Simulation summary

Pca2₁ HfO$_{2}$ with 6.25% La on cation sites, compensated by vacancies on 1.56% of O sites, (111) layer strained biaxially by -2%, random alloy modelled by a single Hf$_{30}$La$_{2}$O$_{63}$ SQS, no domain walls, long axis as 1 and polarization direction as 3, fluorite taken as the nonpolar reference by DFT (PBEsol) (remark: not checked against measurements) => elastic constant C44 88 GPa, elastic constant C55 79 GPa, elastic constant C66 115 GPa
Pca2₁ HfO$_{2}$ with 3.12% Ba on cation sites, compensated by vacancies on 1.56% of O sites, (111) layer strained biaxially by -1%, random alloy modelled by a single Hf$_{31}$BaO$_{63}$ SQS, no domain walls, long axis as 1 and polarization direction as 3, fluorite taken as the nonpolar reference by DFT-LDA (remark: not checked against measurements) => elastic constant C44 95 GPa, elastic constant C55 99 GPa, elastic constant C66 134 GPa
polar orthorhombic (Pca21) ZrO2 with Al on 12.5% of the cation sites and F on 6.25% of the anion sites, stress-free, one quasi-random Zr28Al4O60F4 cell, single domain, axis 1 the long one and 3 along the polarization as counted from fluorite by DFT (PBEsol) (remark: not checked against measurements; the polar phase is strongly distorted; a more distorted form of the stress-free polar phase is lower) => elastic constant C44 66 GPa, elastic constant C55 27 GPa, elastic constant C66 70 GPa
titanium-doped ZrO$_{2}$ in the polar Pca2_1 phase, Ti on 6.25% of cation sites, (001) layer strained biaxially by +3%, random alloy modelled by a single Zr$_{30}$Ti$_{2}$O$_{64}$ SQS, no domain walls, long axis as 1 and polarization direction as 3, fluorite taken as the nonpolar reference by DFT-LDA (remark: not checked against measurements) => elastic constant C44 76 GPa, elastic constant C55 52 GPa, elastic constant C66 87 GPa
germanium-doped ZrO$_{2}$ in the polar Pca2_1 phase, Ge on 6.25% of cation sites, (111) layer strained biaxially by +1%, random alloy modelled by a single Zr$_{30}$Ge$_{2}$O$_{64}$ SQS, no domain walls, long axis as 1 and polarization direction as 3, fluorite taken as the nonpolar reference by DFT (PBEsol) (remark: not checked against measurements) => elastic constant C44 74 GPa, elastic constant C55 52 GPa, elastic constant C66 91 GPa
polar orthorhombic Hf$_{0.5}$Zr$_{0.5}$O$_{2}$ (space group Pca2₁), (101) layer strained biaxially by 0%, random alloy modelled by a single Hf$_{16}$Zr$_{16}$O$_{64}$ SQS, no domain walls, long axis as 1 and polarization direction as 3, fluorite taken as the nonpolar reference by r2SCAN meta-GGA (remark: not checked against measurements) => elastic constant C44 92 GPa, elastic constant C55 89 GPa, elastic constant C66 130 GPa
Pca2₁ ZrO$_{2}$ with 18.8% Cr on cation sites, compensated by vacancies on 4.69% of O sites, zero external stress, one Zr$_{26}$Cr$_{6}$O$_{61}$ SQS supercell, one domain, index 1 for the long axis and 3 for the polar axis, pointing along P relative to fluorite by HSE06 hybrid DFT (remark: not checked against measurements; the polar phase is strongly distorted) => elastic constant C44 75 GPa, elastic constant C55 36 GPa, elastic constant C66 82 GPa
polar orthorhombic (Pca21) HfO2 with Er on 12.5% of the cation sites and compensating vacancies on 3.12% of the O sites, stress-free, one quasi-random Hf28Er4O62 cell, single domain, axis 1 the long one and 3 along the polarization as counted from fluorite by HSE06 hybrid DFT (remark: not checked against measurements) => elastic constant C44 80 GPa, elastic constant C55 60 GPa, elastic constant C66 103 GPa
polar orthorhombic (Pca21) Hf0.5Zr0.5O2 with Ga on 9.38% of the cation sites and V on 9.38% of the cation sites, stress-free, one quasi-random Hf13Zr13Ga3V3O64 cell, single domain, axis 1 the long one and 3 along the polarization as counted from fluorite by r2SCAN+rVV10 (remark: not checked against measurements) => elastic constant C44 73 GPa, elastic constant C55 44 GPa, elastic constant C66 84 GPa
polar orthorhombic (Pca21) Hf0.5Zr0.5O2 with Sn on 6.25% of the cation sites, stress-free, one quasi-random Hf15Zr15Sn2O64 cell, single domain, axis 1 the long one and 3 along the polarization as counted from fluorite by HSE06 hybrid DFT (remark: not checked against measurements) => elastic constant C44 93 GPa, elastic constant C55 75 GPa, elastic constant C66 123 GPa
polar orthorhombic ZrO$_{2}$ (space group Pca2₁), (011) thin film under +2% epitaxial strain, equal biaxial, single-domain, Cartesian 1 along the longest lattice vector, 3 along +P with fluorite as the zero of polarization by DFT (PBEsol) (remark: not checked against measurements) => elastic constant C44 79 GPa, elastic constant C55 67 GPa, elastic constant C66 106 GPa